{"compound": "H + Rh system (two neutral atoms in free space)", "system": "unrestricted formalism, lowest electronic state obtained", "method": "scalar-relativistic PBE0", "remark": "unlike r2SCAN's", "net number of unpaired spins at a separation of 0.3 Å": 0.00}
{"compound": "an isolated pair of neutral O and Mn atoms", "system": "lowest electronic state found, spin-unrestricted", "method": "scalar-relativistic PBE0", "remark": "unlike r2SCAN's", "net number of unpaired spins at a separation of 0.4 Å": 1}
{"compound": "Al + K system (two neutral atoms in free space)", "system": "unrestricted formalism, lowest electronic state obtained", "method": "scalar-relativistic Hartree-Fock", "remark": "unlike r2SCAN's", "net number of unpaired spins at a separation of 0.125 Å": 2, "net number of unpaired spins at a separation of 0.2 Å": 2, "net number of unpaired spins at a separation of 0.5 Å": 2, "net number of unpaired spins at a separation of 0.6 Å": 2, "net number of unpaired spins at a separation of 0.7 Å": 2, "net number of unpaired spins at a separation of 0.8 Å": 2}
{"compound": "Te + Os system (two neutral atoms in free space)", "system": "unrestricted formalism, lowest electronic state obtained", "method": "scalar-relativistic Hartree-Fock", "remark": "unlike r2SCAN's", "net number of unpaired spins at a separation of 0.45 Å": 2, "net number of unpaired spins at a separation of 0.6 Å": 2, "net number of unpaired spins at a separation of 1.6 Å": 2, "net number of unpaired spins at a separation of 1.8 Å": 4, "net number of unpaired spins at a separation of 2 Å": 4}
{"compound": "Ar + K system (two neutral atoms in free space)", "system": "unrestricted formalism, lowest electronic state obtained", "method": "scalar-relativistic r²SCAN", "net number of unpaired spins at a separation of 0.2 Å": 5, "net number of unpaired spins at a separation of 0.25 Å": 1, "net number of unpaired spins at a separation of 0.3 Å": 3, "net number of unpaired spins at a separation of 0.35 Å": 3, "net number of unpaired spins at a separation of 0.4 Å": 1, "net number of unpaired spins at a separation of 0.45 Å": 1}
{"compound": "an isolated pair of neutral He and Cs atoms", "system": "lowest electronic state found, spin-unrestricted", "method": "scalar-relativistic Hartree-Fock", "remark": "unlike r2SCAN's", "net number of unpaired spins at a separation of 0.15 Å": 3}
{"compound": "Ga + Tc system (two neutral atoms in free space)", "system": "unrestricted formalism, lowest electronic state obtained", "method": "scalar-relativistic Hartree-Fock", "remark": "unlike r2SCAN's", "net number of unpaired spins at a separation of 0.3 Å": 0.00, "net number of unpaired spins at a separation of 0.35 Å": 2, "net number of unpaired spins at a separation of 1.4 Å": 4}
{"compound": "Mg + Re system (two neutral atoms in free space)", "system": "unrestricted formalism, lowest electronic state obtained", "method": "scalar-relativistic r²SCAN", "net number of unpaired spins at a separation of 0.25 Å": 1, "net number of unpaired spins at a separation of 0.3 Å": 1, "net number of unpaired spins at a separation of 0.35 Å": 1, "net number of unpaired spins at a separation of 0.4 Å": 1, "net number of unpaired spins at a separation of 0.45 Å": 1, "net number of unpaired spins at a separation of 0.5 Å": 1}
{"compound": "Ni + Hf system (two neutral atoms in free space)", "system": "unrestricted formalism, lowest electronic state obtained", "method": "scalar-relativistic MP2", "remark": "less sure, as one determinant describes the pair poorly; unlike r2SCAN's", "net number of unpaired spins at a separation of 2 Å": 2}
{"compound": "Be + Mg system (two neutral atoms in free space)", "system": "unrestricted formalism, lowest electronic state obtained", "method": "scalar-relativistic CCSD(T)", "remark": "unlike r2SCAN's", "net number of unpaired spins at a separation of 2 Å": 0.00}
{"compound": "an isolated pair of neutral Fe and Hg atoms", "system": "lowest electronic state found, spin-unrestricted", "method": "scalar-relativistic MP2", "remark": "less sure, as one determinant describes the pair poorly; unlike r2SCAN's", "net number of unpaired spins at a separation of 1.6 Å": 2}
{"compound": "an isolated pair of neutral Mn and In atoms", "system": "lowest electronic state found, spin-unrestricted", "method": "scalar-relativistic r²SCAN", "net number of unpaired spins at a separation of 0.3 Å": 2, "net number of unpaired spins at a separation of 0.35 Å": 0.00, "net number of unpaired spins at a separation of 0.4 Å": 0.00, "net number of unpaired spins at a separation of 0.5 Å": 0.00, "net number of unpaired spins at a separation of 0.6 Å": 0.00, "net number of unpaired spins at a separation of 0.7 Å": 0.00}
{"compound": "F + Te system (two neutral atoms in free space)", "system": "unrestricted formalism, lowest electronic state obtained", "method": "scalar-relativistic r²SCAN", "net number of unpaired spins at a separation of 1.1 Å": 1, "net number of unpaired spins at a separation of 1.2 Å": 1, "net number of unpaired spins at a separation of 1.3 Å": 1, "net number of unpaired spins at a separation of 1.4 Å": 1, "net number of unpaired spins at a separation of 1.5 Å": 1, "net number of unpaired spins at a separation of 1.6 Å": 1}
{"compound": "In + Sn system (two neutral atoms in free space)", "system": "unrestricted formalism, lowest electronic state obtained", "method": "scalar-relativistic PBE0", "remark": "unlike r2SCAN's", "net number of unpaired spins at a separation of 0.5 Å": 3}
{"compound": "Fe + In system (two neutral atoms in free space)", "system": "unrestricted formalism, lowest electronic state obtained", "method": "scalar-relativistic LDA", "remark": "unlike r2SCAN's", "net number of unpaired spins at a separation of 1.1 Å": 1}
{"compound": "Cs + Re system (two neutral atoms in free space)", "system": "unrestricted formalism, lowest electronic state obtained", "method": "scalar-relativistic ωB97M-V", "remark": "unlike r2SCAN's", "net number of unpaired spins at a separation of 1.2 Å": 0.00, "net number of unpaired spins at a separation of 1.8 Å": 2, "net number of unpaired spins at a separation of 2 Å": 2, "net number of unpaired spins at a separation of 2.2 Å": 2}